{"compound": "Cu3Si", "space_group": "P63/mmc", "method": "HSE", "density of states within about 0.2 eV of the Fermi level [states/eV per atom]": 0.208}